Calculated properties

[BEEF-vdW] RuCo6 (R-3m), Ni substituting for Ru, 25% Ni: average DOS within approximately ±0.4 eV of the Fermi level = 1.208 states/eV per atom, DOS spin polarization near EF = -50.63 %, net spin magnetic moment per cell = 39.23 μB, max. atomic spin moment ms = 1.673 μB
[LDA] Pt12 Sn1 Y3 (#123), neutral O interstitial defect, 32-atom host supercell: average DOS within approximately ±0.4 eV of the Fermi level = 0.562 states/eV per atom
[HSE06] Pd1 Ta1 (#129), substitutional Au impurity at the Pd site, site fraction 1/16: average DOS within approximately ±0.4 eV of the Fermi level = 0.420 states/eV per atom
[r2SCAN+SOC] YPt2Cu (P4/mmm), neutral Y-on-Pt antisite, 32-atom cell: average DOS within approximately ±0.4 eV of the Fermi level = 0.285 states/eV per atom